Simulation summary

| Compound | Space group | Theory | V/N [Å3/atom] |
|---|---|---|---|
| YCo2H6 | No. 191 | r2SCAN | 7.7 |